First-principles data

Calculations on wurtzite GaN with Mg on 8.33% of the cation sites and O on 8.33% of the anion sites (σ = 0, single SQS configuration, Ga₄₄Mg₄N₄₄O₄) with r2SCAN+rVV10 yield an average Bader charge of Ga of 1.67 e, an average Bader charge of Mg of 1.71 e, an average Bader charge of N of -1.70 e and an average Bader charge of O of -1.44 e.